At the rev-vdW-DF2 level, Ta(NH3)Br2(ads) → Ta(NH3)Br(ads) + Br(ads) on ε-TaN(10-11) (N termination) shows a stretched Ta-Br bond length in the TS geometry (bond breaking) of 3.22 Å, a magnitude of the imaginary vibrational wavenumber at the saddle point, slab kept rigid of 47 cm-1, a q_Bader(ads) at the TS of 0.27 e and a zero-point energy contribution to the forward activation barrier of -0.01 eV.